Calculations on substitutional N adjacent to substitutional Pt in diamond cubic Si (charge +1, C3v symmetry, local vibrational mode: the only one, 2-fold degenerate) with HSE06 at r2SCAN's lattice yield an ω_harm (64-site cell) of 585 cm^-1.

With PBEsol, we obtain for the band of the bend of CH bonded to two C and Hf (mixed with the bend of OH bonded to Si; the 5th highest in wavenumber of 6 such; 3 modes per cell) at the reacting site after the step O-Hf(C5H5)(NMe2)2* → O-HfH(C5H5)(NMe2)* + MeN=CH2 (earlier: HfCp(NMe2)3 binds at O-H and loses NMe2 as HNMe2) on α-cristobalite SiO2(101) with 4.9 single silanols per nm² (1.6 nm² cell) (remark: such values missed their lab check in r2SCAN+rVV10; the product may have lower forms) an ω_harm (intensity-weighted mean) of 898 cm^-1.